Tb₂FeGa₆ intermetallic (Fm3̄m) by r²SCAN → formation energy -0.55 eV/atom
CdInAsS (R3m) by r²SCAN → formation energy -0.58 eV/atom
C₆H₄BO₂Br (C2/c) by r²SCAN → formation energy -0.43 eV/atom
Ca₅Ge₃ (calcium germanide) (I4/mcm) by r²SCAN → formation energy -0.74 eV/atom
SrLa2Y2O7 (Cmc21) by HSE → formation energy -3.44 eV/atom
Sr₆HfSe₈ (strontium hafnium selenide) (Fm3̄m) by r²SCAN+rVV10 → formation energy -2.20 eV/atom
CrNiAs₂ (chromium nickel arsenide) (P3̄m1) by r²SCAN → formation energy -0.29 eV/atom
Sn₂O₃ (ditin trioxide) (R3̄) by HSE → formation energy -1.47 eV/atom